DFT (PBEsol) predicts that Hg<sub>2</sub>SiGeN<sub>4</sub> (space group P3m1, #156) (superlattice with 1/1 periodicity) (remark: doubtful) has a mean nearest-neighbour (NN) separation for germanium of 1.751 angstrom.